Computed values

We ran r²SCAN on AlCrO<sub>6</sub>Rh in P4<sub>2</sub>nm and found that its average phonon frequency ⟨ω⟩ is 427 cm-1, its θ<sub>D</sub> (from mean phonon frequency) is 819 K, its widest gap in the phonon density of states is 14 cm-1, its zero-point energy correction is 79.4 meV per atom and its gravimetric heat capacity at constant volume (298 K) is 0.566 J/(g K).
We ran r²SCAN on BaF<sub>7</sub>V in P2<sub>1</sub>/m and found that its average phonon frequency of the Ba atoms is 96 cm-1, its average phonon frequency of the V atoms is 395 cm-1 and its average phonon frequency of the F atoms is 311 cm-1.
When HKO<sub>10</sub>P<sub>3</sub>Sm in P-1 is calculated with r²SCAN, the average phonon frequency of the K atoms is 99 cm-1, the average phonon frequency of the Sm atoms is 142 cm-1, the average phonon frequency of the H atoms is 1569 cm-1, the average phonon frequency of the P atoms is 641 cm-1 and the average phonon frequency of the O atoms is 517 cm-1.
We ran r²SCAN on As<sub>4</sub>Ca<sub>3</sub>Cu<sub>2</sub>Zn<sub>2</sub> in P-3m1 and found that its average phonon frequency of the Ca atoms is 168 cm-1, its average phonon frequency of the Cu atoms is 143 cm-1, its average phonon frequency of the Zn atoms is 132 cm-1 and its average phonon frequency of the As atoms is 158 cm-1.
We ran r²SCAN+rVV10 on GeMgSb<sub>2</sub> in I-42d and found that its average phonon frequency of the Mg atoms is 228 cm-1, its average phonon frequency of the Ge atoms is 173 cm-1 and its average phonon frequency of the Sb atoms is 112 cm-1.
We ran r²SCAN on Mg<sub>2</sub>P<sub>2</sub>Sr in P-3m1 and found that its average phonon frequency of the Sr atoms is 115 cm-1, its average phonon frequency of the Mg atoms is 247 cm-1 and its average phonon frequency of the P atoms is 244 cm-1.
When C16H18Cs2N4O12V2 in P-1 is calculated with r²SCAN+rVV10, the average phonon frequency of the Cs atoms is 60 cm-1, the average phonon frequency of the V atoms is 387 cm-1, the average phonon frequency of the C atoms is 877 cm-1, the average phonon frequency of the O atoms is 425 cm-1, the average phonon frequency of the N atoms is 722 cm-1 and the average phonon frequency of the H atoms is 1668 cm-1.
When Pd<sub>3</sub>S in Cmcm is calculated with r²SCAN, the average phonon frequency of the Pd atoms is 126 cm-1 and the average phonon frequency of the S atoms is 291 cm-1.
We ran r²SCAN on CrS<sub>6</sub>Y<sub>3</sub> in Pnnm and found that its average phonon frequency of the Y atoms is 147 cm-1, its average phonon frequency of the Cr atoms is 222 cm-1 and its average phonon frequency of the S atoms is 247 cm-1.
We ran r²SCAN on A-site-ordered perovskite Cu<sub>3</sub>LaO<sub>12</sub>Ru<sub>4</sub> and found that its average phonon frequency of the La atoms is 128 cm-1, its average phonon frequency of the Cu atoms is 228 cm-1, its average phonon frequency of the Ru atoms is 233 cm-1 and its average phonon frequency of the O atoms is 424 cm-1.
When Ni<sub>2</sub>S<sub>2</sub>Tl in I4/mmm is calculated with r²SCAN, the average phonon frequency of the Tl atoms is 37 cm-1, the average phonon frequency of the Ni atoms is 157 cm-1 and the average phonon frequency of the S atoms is 226 cm-1.
We ran r²SCAN on Ag<sub>2</sub>BaO<sub>4</sub> in I4<sub>1</sub>/a and found that its average phonon frequency of the Ag atoms is 197 cm-1, its average phonon frequency of the Ba atoms is 103 cm-1 and its average phonon frequency of the O atoms is 408 cm-1.
We ran r²SCAN+rVV10 on montroydite (mercury oxide) and found that its average phonon frequency of the Hg atoms is 91 cm-1 and its average phonon frequency of the O atoms is 379 cm-1.
We ran r²SCAN+rVV10 on Ag2MgGeTe4 in I-42m and found that its average phonon frequency of the Ag atoms is 82 cm-1, its average phonon frequency of the Mg atoms is 210 cm-1, its average phonon frequency of the Ge atoms is 175 cm-1 and its average phonon frequency of the Te atoms is 105 cm-1.
We ran r²SCAN+rVV10 on CsNaS in P4/nmm and found that its average phonon frequency of the Cs atoms is 58 cm-1, its average phonon frequency of the Na atoms is 174 cm-1 and its average phonon frequency of the S atoms is 166 cm-1.
We ran r²SCAN+U+rVV10 on InSnVF6 in P1 and found that its average phonon frequency of the In atoms is 69 cm-1, its average phonon frequency of the Sn atoms is 109 cm-1, its average phonon frequency of the V atoms is 312 cm-1 and its average phonon frequency of the F atoms is 262 cm-1.
We ran r²SCAN on Zn3BeO4 in I-42m and found that its average phonon frequency of the Zn atoms is 189 cm-1, its average phonon frequency of the Be atoms is 625 cm-1 and its average phonon frequency of the O atoms is 479 cm-1.
We ran r²SCAN on Ag<sub>3</sub>PO<sub>4</sub> (silver(I) phosphate) in R3c and found that its average phonon frequency of the Ag atoms is 82 cm-1, its average phonon frequency of the P atoms is 598 cm-1 and its average phonon frequency of the O atoms is 465 cm-1.
We ran r²SCAN on TaB<sub>2</sub> (tantalum diboride) in I4<sub>1</sub>/amd and found that its average phonon frequency of the Ta atoms is 149 cm-1 and its average phonon frequency of the B atoms is 607 cm-1.
When F<sub>4</sub>Mn<sub>3</sub>O<sub>2</sub> in P4<sub>2</sub>/mnm is calculated with r²SCAN+U, the average phonon frequency of the Mn atoms is 253 cm-1, the average phonon frequency of the O atoms is 422 cm-1 and the average phonon frequency of the F atoms is 295 cm-1.
When SrLu2O4 in Fd-3m is calculated with r²SCAN, the average phonon frequency of the Sr atoms is 154 cm-1, the average phonon frequency of the Lu atoms is 135 cm-1 and the average phonon frequency of the O atoms is 398 cm-1.
When AuCsO in I4/mmm is calculated with r²SCAN+rVV10, the average phonon frequency of the Cs atoms is 67 cm-1, the average phonon frequency of the Au atoms is 95 cm-1 and the average phonon frequency of the O atoms is 409 cm-1.
We ran r²SCAN on Ga<sub>2</sub>MoO<sub>6</sub> in P4<sub>2</sub>/mnm and found that its average phonon frequency of the Ga atoms is 213 cm-1, its average phonon frequency of the Mo atoms is 254 cm-1 and its average phonon frequency of the O atoms is 458 cm-1.
We ran r²SCAN on Zr3Ta2C5 in R-3m and found that its average phonon frequency of the Zr atoms is 219 cm-1, its average phonon frequency of the Ta atoms is 139 cm-1 and its average phonon frequency of the C atoms is 561 cm-1.
When BaMgS2 in Pmmn is calculated with r²SCAN+rVV10, the average phonon frequency of the Ba atoms is 84 cm-1, the average phonon frequency of the Mg atoms is 255 cm-1 and the average phonon frequency of the S atoms is 209 cm-1.
We ran r²SCAN on YBCO (Ba2YCu3O7) and found that its average phonon frequency of the Ba atoms is 110 cm-1, its average phonon frequency of the Y atoms is 168 cm-1, its average phonon frequency of the Cu atoms is 220 cm-1 and its average phonon frequency of the O atoms is 351 cm-1.
We ran r²SCAN on BaO<sub>6</sub>RhSb in P312 and found that its average phonon frequency of the Ba atoms is 87 cm-1, its average phonon frequency of the Rh atoms is 267 cm-1, its average phonon frequency of the Sb atoms is 215 cm-1 and its average phonon frequency of the O atoms is 432 cm-1.
We ran r²SCAN on kotoite-type magnesium orthoborate and found that its average phonon frequency of the Mg atoms is 326 cm-1, its average phonon frequency of the B atoms is 896 cm-1 and its average phonon frequency of the O atoms is 523 cm-1.
When tetragonal In2BiAs in I-42d is calculated with r²SCAN+rVV10, the average phonon frequency ⟨ω⟩ is 119 cm-1, the θ<sub>D</sub> (from mean phonon frequency) is 228 K, the widest gap in the phonon density of states is 32 cm-1, the zero-point energy correction is 22.1 meV per atom and the gravimetric heat capacity at constant volume (298 K) is 0.188 J/(g K).
We ran r²SCAN on Ag<sub>2</sub>BaO<sub>2</sub> in I4<sub>1</sub>/amd and found that its average phonon frequency of the Ag atoms is 107 cm-1, its average phonon frequency of the Ba atoms is 90 cm-1 and its average phonon frequency of the O atoms is 334 cm-1.
We ran r²SCAN+rVV10 on Rb2Ba3Cu2Sb2S10 in C2/m and found that its average phonon frequency of the Rb atoms is 70 cm-1, its average phonon frequency of the Ba atoms is 80 cm-1, its average phonon frequency of the Cu atoms is 117 cm-1, its average phonon frequency of the Sb atoms is 127 cm-1 and its average phonon frequency of the S atoms is 212 cm-1.
When ErFS in P4/nmm is calculated with r²SCAN, the average phonon frequency of the Er atoms is 118 cm-1, the average phonon frequency of the S atoms is 268 cm-1 and the average phonon frequency of the F atoms is 284 cm-1.